Simulation summary

MgCd3Te4 (Pmm2, no. 25); HSE (remark: without LO-TO splitting); highest-frequency Γ mode without LO–TO splitting: 251 1/cm
MgPbSe2 (P-3m1); PET-OMAD-S (machine-learned potential) (remark: without LO-TO splitting); highest-frequency Γ mode without LO–TO splitting: 242 1/cm
W3MoS3Se5 (P3m1), +2% biaxial strain in the (0001) plane, other dimensions held; PET-OMAD-S+D3(BJ) (machine-learned potential) (remark: without LO-TO splitting); highest-frequency Γ mode without LO–TO splitting: 407 1/cm
In3O2 (R-3m, no. 166); r²SCAN (remark: without LO-TO splitting); highest-frequency Γ mode without LO–TO splitting: 367 1/cm